r²SCAN+rVV10 gives Fd-3m TiW(100) [bcc (100)] on Ia-3 In2O3(100) a shortest distance across of 1.88 Å. r²SCAN+rVV10 predicts that Ti(0001) grown on MgTe(10-10), lattice match 2 has a shortest distance across of 2.85 Å and an interface dipole of 0.745 eV. r²SCAN+rVV10 predicts that hexagonal NbN(10-12) grown on MgO(100), lattice match 2 has a shortest distance across of 2.16 Å and an interface dipole of 1.99 eV. r²SCAN+rVV10 predicts that Nb3Ge(100) grown on CaO(100) has a shortest distance across of 2.06 Å and an interface dipole of 2.01 eV. r²SCAN+rVV10 predicts that P-3m1 TiTe2(0001) on F-43m ZnS(110), fit 3 has a shortest distance across of 3.49 Å and an interface dipole of -0.0430 eV. r²SCAN+rVV10 predicts that Ag2F(01-11) grown on ZrS3(001) has a shortest distance across of 2.70 Å and an interface dipole of -0.0520 eV. r²SCAN+rVV10 predicts that RuAl(100) grown on AlGaN2(010) [wurtzite (10-10)] has a shortest distance across of 2.04 Å and an interface dipole of -0.181 eV. r²SCAN+rVV10 gives Ta2GaC(0001) grown on ZnSnF6(01-12) a shortest distance across of 1.92 Å and an interface dipole of -0.623 eV. r²SCAN+rVV10 gives NiGe(101) grown on CdCl2(0001) a shortest distance across of 3.44 Å and an interface dipole of 0.147 eV. r²SCAN+rVV10 gives LiI(100) grown on MgB4(001), lattice match 2 a shortest distance across of 2.42 Å and an interface dipole of -0.258 eV. r²SCAN+rVV10 gives V3Sn(110) grown on BeS(110) a shortest distance across of 2.26 Å and an interface dipole of -0.357 eV. r²SCAN+rVV10 gives P42/mnm RuO2(100) on P42/mnm ZnSb2O6(100) a shortest distance across of 1.99 Å and an interface dipole of -1.25 eV.